Simulation summary

Q: What does DFT-r2SCAN give for Hg2Li3NaO4 in Pm?
A: The formation energy is -1.37 eV/atom.

Task: estimate the DFT-r2SCAN result for Ti4Sr3Si16N28 in P-43m.
Answer: formation energy -1.31 eV/atom

Q: What does DFT-r2SCAN give for Co2TiMgB8 in Amm2?
A: The formation energy is -0.37 eV/atom.

Q: What does r²SCAN+rVV10 give for ReGaI6 in P-1?
A: The formation energy is -0.28 eV/atom.

Task: estimate the r²SCAN+U result for ErMg2ScO5 in Pbam (no spin).
Answer: formation energy -3.51 eV/atom

Task: estimate the DFT-r2SCAN result for ZnGa2TiO6 in Imm2.
Answer: formation energy -2.36 eV/atom

Task: estimate the DFT-r2SCAN result for Os2Tc5Re2Ge in Amm2.
Answer: formation energy -0.06 eV/atom

Task: estimate the r²SCAN+rVV10 result for CuY3As2O2 in Amm2.
Answer: formation energy -2.29 eV/atom